Simulation summary

At the TM level, Ga$_5$Sb$_2$As$_3$ (I$\bar{4}$m2, no. 119) (remark: doubtful: the cell isn't fully relaxed) shows a volume of 24.7 Å³ per atom.
According to N12, HgCd$_2$Se$_3$ (Cmc2$_1$, no. 36) has a volume of 28.9 Å³ per atom.